With HSE06, we obtain for vanadium on the Si site in β-silicon nitride (No. 176) (charge -1, spin 1, about Cs symmetry, nucleus: N with 2 Si at 1.69 Å and 1 V at 1.94 Å, 1.94 Å from the atom with the most spin) (remark: the sign means little, as η is near 1) a quadrupolar coupling constant C_Q for nitrogen-14 of -1.41 MHz and a nuclear quadrupole coupling asymmetry η of 0.95.
Calculations on O-site N near the a-Al₂O₃/a-InGaZnO₄ interface (d = 0.4 Å from interface 2 into a-Al₂O₃, first shell 2 Al / 2 In) with HSE06 (remark: one site in one model) yield a total spin moment in charge state 0 of 1 μB, a length of the shortest bond formed by the N atom, with Al, charge state 0 of 1.856 Å, an IAO atomic charge of N for the defect in charge state 0 of -0.76 e and a maximum Hirshfeld spin moment on a single atom (N), charge state 0 of 0.67 μB.
Calculations on a Cl atom (bonded to 3 F, and to N of the surface) of intact adsorbed ClF3 on Si(100)-(2×1) with one NH₂ and one H coadsorbed on each dimer in a non-alternating arrangement along the row (θ = 0.85 nm⁻²) with r²SCAN ΔSCF on r²SCAN+rVV10 geometries (remark: not checked against measurements; at best metastable, as a reacted form is lower; less sure, as electrons probably drifted into a level that the hole pulls down) yield a Cl 2p3/2 binding energy shift relative to Cl bonded to 3 F in gas-phase ClF₃ of -5.84 eV and a final-state relaxation contribution to the Cl 2p3/2 chemical shift from chlorine bonded to 3 fluorine atoms in the free ClF₃ molecule of -3.54 eV.
Calculations on a Ga atom (bonded to 4 O; 3.06 Å from the defect) at interstitial H (charge -1; as H on metal; nearest metals Zn at 1.6 Å, Zn at 1.8 Å, Ga at 3.1 Å, Ga at 3.1 Å and Zn at 3.3 Å) in a-GaZnO (Ga:Zn = 1:1) with LAK on r²SCAN geometries (remark: such values missed their lab check; a learned potential made the glass; usually not the lowest form at this charge) yield a ⁷¹Ga quadrupolar coupling constant C_Q of -15.9 MHz.
With r²SCAN ΔSCF on r²SCAN+rVV10 geometries, we obtain for an F atom (bonded to Ta, and to 2 Mo of the surface) of intact adsorbed TaF5 on bare Mo(110) slab (θ = 0.89 nm⁻²) (remark: not checked against measurements; partly dissociated, with a bond stretched by over 18%) a ΔE_B(F 1s) + Φ(adsorbate-free surface), relative to the average over 5 F bonded to Ta in gaseous TaF₅ of -4.02 eV, an initial-state part of the F 1s shift (relative to F bonded to Ta in gaseous TaF5, a mean over 5 such atoms, after adding the adsorbate-free surface's work function) of -0.54 eV and a final-state (screening) part of the F 1s shift (relative to F bonded to Ta in gaseous TaF5, a mean over 5 such atoms, after adding the adsorbate-free surface's work function) of -3.48 eV.
Calculations on a surface Hf atom (bonded to 6 O, and to O of the adsorbate; 1.3 Å below the adsorbate-free surface's top heavy atom) beside intact adsorbed AlMe2(OiPr) on clean m-HfO₂(-111) (θ = 0.76 nm⁻²) with HSE06 ΔSCF on r²SCAN+rVV10 geometries (remark: its lab check passed, but had no case like this; its calibration, in a metal, may not carry over; less sure for a transition metal in a compound) yield a Hf 4f7/2 core ionization energy (relative to the vacuum level of the surface with no adsorbate, calibrated using one experimental peak) of 21.62 eV.
With RPBE, we obtain for BAs (F-43m) (under a constant hydrostatic pressure of 4 GPa, in shear on (111) along [11-2], other stresses relaxed, stress and strain counted from the hydrostatic state) a shear component of the Cauchy stress at an imposed shear strain of 1.4% of 1.59 GPa, a shear component of the Cauchy stress at an imposed shear strain of 3.5% of 3.85 GPa, a shear component of the Cauchy stress at an imposed shear strain of 7% of 7.33 GPa, a shear component of the Cauchy stress at an imposed shear strain of 10.5% of 10.4 GPa, a shear component of the Cauchy stress at an imposed shear strain of 14% of 12.8 GPa and a shear component of the Cauchy stress at an imposed shear strain of 17.5% of 14.5 GPa.
With r²SCAN+rVV10, we obtain for the reaction OH* + aniline → NHPh* + H2O (surface group's replacement) on hydroxylated hexagonal La₂O₃(0001) with a surface OH concentration of 10.0 × 10¹⁴ cm⁻² (surface supercell of 1.20 nm²) (remark: not checked against measurements; a more strongly bound state lies off this path) a binding energy before reaction (negative if bound) of -0.94 eV.
With r²SCAN+rVV10, we obtain for the reaction H(g) → H(surface) on initially unpassivated NbN(100) with hydrogen adsorbed to an areal density of 2.6 atoms/nm² (cell area 0.78 nm²) (remark: not checked against measurements) a mean ΔE_rxn from zero up to this coverage of -2.38 eV.
With r²SCAN, we obtain for an O atom (bonded to 1 In and 2 Ga at 1.82 to 2.10 Å) (the 2nd highest in coupling of 3 such) in amorphous InGaZnO_x (In/Ga/Zn molar ratio 1/2/1) (defect-free, melt-quenched sample 5) (remark: such values missed their lab check; a learned potential made the glass) a ¹⁷O quadrupole coupling C_Q (eQV_zz/h) of 5.48 MHz and an asymmetry parameter of the nuclear quadrupole interaction of 0.43.
Calculations on an H atom (neighbours In at 1.74 Å (which has 4 O); nearest O at 2.60 and 2.67 Å) at an O vacancy with one H 2.1 Å away (charge -1; as H on metal; the missing O was bonded to 2 In and 1 Ga; the metals nearest to the vacant site are Ga at 1.6 Å, In at 2.0 Å, In at 2.2 Å, In at 3.7 Å and Ga at 3.7 Å) in a-InGaO (In:Ga = 1:1) with r²SCAN (remark: such values missed their lab check, which had only other elements; a learned potential made the glass; it may ionize in a larger cell; metals trap two of the electrons, and in HSE06 such forms are almost never as stable as charge +1) yield a nuclear quadrupole coupling constant C_Q of ²H of 0.058 MHz and an asymmetry parameter of the nuclear quadrupole interaction of 0.17.
With RPBE ΔSCF on r²SCAN+rVV10 geometries, we obtain for a surface Ti atom (bonded to 5 N, and to Cl and Ti of the adsorbate; level with the adsorbate-free surface's top heavy atom) beside the adsorbed product of the step TiCl4 → TiCl3* + Cl* on pristine TiN(100) (θ = 0.86 nm⁻²) (remark: its lab check passed, but had no case like this; not fully relaxed in its magnetic state; the product may have lower forms) a Ti 2p3/2 binding energy shift relative to the substrate peak of -0.08 eV.
Calculations on an Al–Ge defect pair (Al(Y)–Ge(Y)) in cubic yttrium oxide (No. 206) (charge 0, spin 1/2, on the Y site with 6 O at a mean 2.28 Å and the Y site with 6 O at a mean 2.28 Å, about C1 symmetry, nucleus: O with 3 Y at 2.17 to 2.25 Å, 2.58 Å from the atom with the most spin) with HSE06 (remark: this charge is never the stable one) yield a ¹⁷O principal hyperfine coupling constant (smallest in magnitude) of -31.5 MHz, a ¹⁷O HFC principal value A_ii (second largest in magnitude) of -31.5 MHz, a largest-magnitude principal value of the ¹⁷O hyperfine tensor of -61.1 MHz and a core spin-polarisation contribution to A_iso(¹⁷O) of 7.73 MHz.
Calculations on the dissociation of adsorbed O₃ to adsorbed O₂ and O on Ir(111) with 1.9 preadsorbed acetylacetonate ligands per nm² (1.61 nm² cell, acac: acetylacetonate) with RPBE//rev-vdW-DF2 (remark: not checked against measurements; an adsorbed state may be short-lived; it may split as it lands) yield a surface reaction energy ΔE, each adsorbate in its own cell of -2.14 eV.
Calculations on an O atom (bonded to 2 Ga and 1 Zn; 2.80 Å from the defect) at an O vacancy holding one H (charge -1; as H on metal; the missing O was bonded to 3 Ga; nearest metals Ga at 1.5 Å, Ga at 2.0 Å, Zn at 2.7 Å, Ga at 2.8 Å and Zn at 3.4 Å) in a-GaZnO (Ga:Zn = 2:1) with r²SCAN (remark: such values missed their lab check; a learned potential made the glass; metals trap two of the electrons) yield a ¹⁷O quadrupole coupling C_Q (eQV_zz/h) of 5.37 MHz and an asymmetry parameter of the nuclear quadrupole interaction of 0.56.
Calculations on N on O's site in amorphous In-Ga-Zn oxide (In:Ga:Zn = 2:3:1) (at an O site originally bonded to Ga at 1.81 Å, Ga at 1.87 Å, In at 2.25 Å) with HISS (remark: a learned potential made the glass; not checked against measurements, and a related check on crystals missed; a single hole may be bound too weakly; one site in one model) yield an effective correlation energy U of -0.26 eV.
Calculations on one H2O molecule in amorphous-phase Na₂Si₂O₅ with transition-state theory on r²SCAN on r²SCAN+rVV10 geometries (remark: not checked against measurements; a learned potential made the glass; for the intact gas, which may also react with the glass; uncertain by an order of magnitude or more; a real film may be far more permeable; in some cells one of the path's saddles is unconfirmed, so the barrier may be too low, or a lower path may be missing) yield a log10 P (P in mol m⁻¹ s⁻¹ Pa⁻¹, dilute gas, 200 °C, median of 5 cells) of -20.3 and a log10 P (P in mol m⁻¹ s⁻¹ Pa⁻¹, dilute gas, 400 °C, median of 5 cells) of -19.0.
With HSE06 on r²SCAN geometries, we obtain for an O atom (bonded to 2 In and 2 Zn at 1.95 to 2.25 Å) in amorphous InGaZnO_x (In/Ga/Zn molar ratio 5/1/6) (defect-free, melt-quenched sample 7) (remark: such values missed their lab check; a learned potential made the glass) a ¹⁷O quadrupole coupling C_Q (eQV_zz/h) of -2.08 MHz.
With HSE06, we obtain for a Sc–Ti defect pair (Sc(Al)–Ti(Al)) in wurtzite aluminum nitride (No. 186) (charge 0, spin 1/2, about Cs symmetry, nucleus: Al with 4 N at 1.88 to 1.91 Å, 2.98 Å from the atom with the most spin, mean of 2 alike) (remark: the isotropic part lacks core polarization) an a_iso(²⁷Al) of 3.45 MHz and a ²⁷Al dipolar hyperfine coupling b (A_∥ = a_iso + 2b) of 0.61 MHz.
Calculations on Si-on-Hf substitution near the interface between an orthorhombic Hf₀.₅Zr₀.₅O₂(100) overlayer and amorphous SiO₂ (interface 1, depth 0.1 Å into a-SiO₂, 6 oxygen neighbors) with HSE06 (remark: one site in one model; a metastable level; includes a wider rearrangement of the stack; not converged with the cell's size; this method missed its lab check; includes rebonding) yield an unrelaxed -1 → 0 transition level above the valence band of orthorhombic Hf₀.₅Zr₀.₅O₂ of 3.61 eV, a relaxation energy after the vertical transition from charge -1 to 0 of 1.89 eV and a configuration-coordinate difference ΔQ between the 0 and -1 charge states of 6.7 amu^½ Å.
Calculations on the reaction SiH2OCH3* → SiHOCH3* + H* on Si-terminated HfSi(210) (axes b < c < a) with rev-vdW-DF2 (remark: not checked against measurements) yield a surface reaction energy ΔE, each adsorbate in its own cell of 0.10 eV.
Calculations on interstitial H near the interface of SiO2 on Si(110) (3.0 Å into the amorphous SiO2 from interface 2, bonded to 1 O at charge +1, bonded to 1 Si at charge -1) with HISS (remark: one site in one model; its rebonding leaves an atom further out short of a bond; the H stays a proton, with its electrons on the stack's own atoms; its depth differs with its charge; the same calculation in HSE06 missed its lab check) yield an effective Hubbard correlation energy U of the defect at charge 0 of -0.34 eV.
With LDA, we obtain for wurtzite GaN with Zn on 25% of the cation sites and Ge on 25% of the cation sites (stress-free, one quasi-random Ga24Zn12Ge12N48 cell) (remark: the same calculation in r2SCAN+rVV10 missed its lab check) a high-frequency dielectric constant perpendicular to the c axis of 6.19 and an ε_∞,∥ of 6.41.
Calculations on an isolated In atom on suspended defect-free single-layer 2H-MoS₂, strained 2% biaxially in tension with r²SCAN+rVV10 (remark: not checked against measurements) yield an energy barrier for passing through the monolayer from the landing site of 5.58 eV.
Calculations on the wet-etch step in which aqueous H₂PO₄⁻ breaks the Si-O bond of the SiO₂ cluster model Si(OSiH₃)₃-OSiH₃ (associative attack at 1 molar etchant, with 3 more water molecules included explicitly) with PBE0-D3(BJ)/SMD//B3LYP-D4 (remark: this method missed its lab check) yield a Gibbs free energy barrier at 25 °C (largest rise from the reactants or any preceding minimum) of 61.1 kJ/mol and a log10 of the Eyring rate constant per bond (s⁻¹) at 25 °C and 1 M etchant of 2.1.
Calculations on an Y–H defect pair (Y(Hf)–Hᵢ) in hafnium silicate (No. 141) (charge +1, spin 1/2, about C1 symmetry, nucleus: O with 1 Si at 1.60 Å and 2 Hf at 2.12 to 2.26 Å, 2.63 Å from the atom with the most spin) with DD-PBE0 on HSE06 geometries (remark: the sign means little, as η is near 1) yield a ¹⁷O quadrupole coupling constant of -2.47 MHz.
With r²SCAN, we obtain for magnesium interstitial in amorphous W₃₆Si₁₄N₅₀ (initial guess: largest voids, structure relaxed, mean across sites) (remark: not checked against measurements; a learned potential made the glass) a solution energy relative to bulk Mg of -1.66 eV.
With rev-vdW-DF2, we obtain for subsurface carbon occupying an interstitial position in W(100) (C areal density 1.2 nm⁻², energetically preferred site between 2.15 and 4.3 Å deep) a z(C) − z(top atoms of clean surface) of -4.54 Å, a shortest C–W distance of 1.95 Å and a Bader charge on C of -1.55 e.
With HSE06 on r²SCAN geometries, we obtain for an O atom (neighbours Ga at 1.83 Å (which has 4 O), Zn at 1.88 Å (4 O), In at 2.26 Å (5 O); 3.76 Å from the defect) at an O vacancy holding two H (charge 0; as two H on metals; the missing O was bonded to 1 In and 3 Zn; nearest metals Zn at 1.8 Å, In at 1.9 Å, Zn at 2.0 Å, Zn at 3.2 Å and Zn at 3.2 Å) in low-density a-InGaZnO₄ model with ρ = 4.75 g·cm⁻³ (remark: such values missed their lab check; a learned potential made the glass; includes a lasting rearrangement of the glass) a ¹⁷O quadrupole coupling C_Q (eQV_zz/h) of 4.77 MHz and an asymmetry parameter of the nuclear quadrupole interaction of 0.48.
With HSE06-D3(BJ)//r²SCAN+rVV10, we obtain for the etch step (*Ge)2(*GeCl)GeCl + H2O(g) → (*Ge)2GeCl(OH) + *GeHCl (H2O breaking the Ge-Ge dimer bond) on (2×1)-reconstructed Ge(100) surface with each dimer atom capped by a single Cl (in-plane cell area of 1.28 nm²) (remark: r2SCAN+rVV10 missed its lab check on barriers) an activation barrier relative to the adsorbed reactants of 1.55 eV and an E_a,overall (largest value of later-state energy minus earlier-state energy) of 1.55 eV.
With rev-vdW-DF2, we obtain for the surface reaction WOF₄* + Si* ⟶ WOF₃* + SiF* over Si-terminated tetragonal WSi₂(112) with 14.5 nm⁻² of preadsorbed Si (A = 1.24 nm²) (remark: the surface itself rearranges; the layer rearranges into a higher form than its reference, and a lower one may exist; the search may have missed a lower arrangement of the layer) a length of the breaking W-F bond in the transition state of 2.07 Å, a transition-state F–Si distance for the bond being formed of 1.95 Å, a magnitude of the imaginary vibrational wavenumber at the saddle point, slab kept rigid of 63 cm⁻¹, a transition-state net Bader charge of the adsorbate of -0.11 e and a change in forward activation energy on including zero-point energy of -0.03 eV.
Calculations on interstitial Ta in 4H-SiC (P63mc) (4H polytype, charge +3, no free-carrier scattering, 1e20 defects/cm³) with PBEsol (partly with r²SCAN force constants) + T-matrix and Boltzmann transport (remark: the same calculation in r2SCAN missed its lab check on dopants that give free carriers; the defect's scattering is probably a little low; from a small supercell, whose images affect the defect strongly) yield an average inverse phonon lifetime due to defects at 2 THz of 6.5 ns⁻¹, an average inverse phonon lifetime due to defects at 3 THz of 160 ns⁻¹, an average inverse phonon lifetime due to defects at 4 THz of 410 ns⁻¹, an average inverse phonon lifetime due to defects at 6 THz of 160 ns⁻¹, an average inverse phonon lifetime due to defects at 8 THz of 180 ns⁻¹ and an average inverse phonon lifetime due to defects at 12 THz of 210 ns⁻¹.